DFT results

According to OFR2, HfMnC (P6̄2m) ((0001) plane strained biaxially by -0.8%) has a density of states within about 0.2 eV of the Fermi level of 0.483 states/eV per atom.